LiZnFeF6 [P42nm]; r2SCAN+U; max. atomic moment 4.10 μB; magnetization 0.00 T; lowest energy among non-FM spin configurations, referenced to FM -1 meV per magnetic atom
full-Heusler Mn2CrAl; BEEF-vdW; calculated density 6.61 g cm⁻³; density of states at the Fermi level 0.75 per eV per atom
Zr3O4S2 [P-3m1]; HSE; calculated smallest direct gap 3.23 eV
Cs2LiPtCl6 [P4/mmm]; r2SCAN+rVV10; net magnetization 0.0 Bohr magnetons per atom
CaReO3 [Pnma]; r²SCAN; calculated smallest direct gap 1.44 eV
tellurium disulfide [Pbca]; r2SCAN+D4; formation energy 0.2 eV atom⁻¹
CaNi2Ge2 [I4/mmm]; GGA-PBEsol; net magnetization 0.0 Bohr magnetons per atom
ZrPtSn [P-62c]; r²SCAN; formation energy -0.9 eV atom⁻¹
Sr2MnO3Cl [P4/nmm]; GGA-PBE; max. atomic moment 3.15 μB; magnetization 0.41 T; magnitude of the spin polarization at the Fermi level 100 %; lowest energy among non-FM spin configurations, referenced to FM 0.0 meV per magnetic atom
Mn5As2Se2 [Pccm]; r²SCAN; calculated density 4.78 g cm⁻³; crystal binding energy relative to isolated atoms 3.63 eV atom⁻¹
orthorhombic perovskite NaOsO3; GGA-PBE; net magnetization 0.0 Bohr magnetons per atom
Be4GaNTe4 [I-4]; HSE; calculated smallest direct gap 2.62 eV
LiTi2Cl6 [R3], element: Ti; PBEsol+U+V; average linear-response Hubbard U 4.83 eV; average metal–ligand intersite Hubbard V from linear response 0.32 eV; d character of the VBM (PBEsol+U+V) 73 %
NiMnRh2O6 [R3]; r2SCAN+U; calculated density 6.84 g cm⁻³; decomposition energy ΔE_d (compound minus competing phases) 27 meV per atom
Ru2TiSi [Fm-3m]; HSE; calculated smallest direct gap 1.26 eV
α-cadmium orthotellurate; r²SCAN; net magnetization 0.0 Bohr magnetons per atom
Cr2V3Se6 [R3]; r²SCAN; max. atomic moment 2.85 μB; magnetization 0.17 T; lowest energy among non-FM spin configurations, referenced to FM -90 meV per magnetic atom
MgCoO3 [P-1]; r2SCAN+U; calculated density 4.65 g cm⁻³; decomposition energy ΔE_d (compound minus competing phases) 97 meV per atom
LuAgSn [P-62m]; r²SCAN; net magnetization 0.0 Bohr magnetons per atom
NiIr5Si2 [I422]; r²SCAN; net magnetization 0.1 Bohr magnetons per atom
double perovskite LiSm2IrO6; GGA-PBE (remark: 4f moments left out); net magnetization 0.0 Bohr magnetons per atom
manganese disulfide [P-4m2]; GGA-PBE; calculated density 2.73 g cm⁻³; crystal binding energy relative to isolated atoms 3.61 eV atom⁻¹; density of states at the Fermi level 0.44 per eV per atom [experiment: MnS2 (pyrite, Pa-3): density 3.4816 g/cm³ (301 K, X-ray diffraction)]
Zr4CoNi [I422]; r²SCAN; incompressibility 112 GPa
Ba2LaTaO6 [R-3]; r²SCAN; net magnetization 0.0 Bohr magnetons per atom
Tl2AgCuF6 [Fm-3m]; HSE; calculated smallest direct gap 2.11 eV; calculated density 7.16 g cm⁻³
BiVI5Br [Cc]; r2SCAN+rVV10; average volume per atom 38 Å^3/atom
Ta2NiOs [P4/nmm]; GGA-PBE; calculated density 16.53 g cm⁻³; decomposition energy ΔE_d (compound minus competing phases) 37 meV per atom; crystal binding energy relative to isolated atoms 7.66 eV atom⁻¹; density of states at the Fermi level 0.57 per eV per atom
MoSI [C2/m]; r2SCAN+rVV10; calculated density 4.48 g cm⁻³; decomposition energy ΔE_d (compound minus competing phases) 229 meV per atom; crystal binding energy relative to isolated atoms 4.02 eV atom⁻¹
MoCoSi [Cmcm]; r²SCAN; modulus of rigidity (G) 170 GPa; Young's modulus (Y) 425 GPa
Ni5In2Si6O20 [P-1]; r2SCAN+U; calculated density 4.94 g cm⁻³; decomposition energy ΔE_d (compound minus competing phases) 51 meV per atom
CrMoO4 [P-421m]; r2SCAN+U; average volume per atom 11 Å^3/atom
Sc2Ti3C5 [C2/m]; GGA-PBE; incompressibility 205 GPa